Compound	Space group	Theory	Mean net atomic charge of Ba from Bader analysis [e]	Mean net atomic charge of In from Bader analysis [e]	Mean net atomic charge of Sn from Bader analysis [e]
BaInSn4	Immm, orthorhombic	r2SCAN	1.23	0.11	-0.33